Calculated properties

crystal; symmetry; theory; total magnetization excluding the 4f moments of neodymium [μB per formula unit]; μ0M excluding Nd 4f moments [T]
Na4Ce3NdS8; R-3m, #166; r2SCAN meta-GGA; 1; 0.029
CeNdO2Cl2; P4mm, #99; r2SCAN+U; 1; 0.10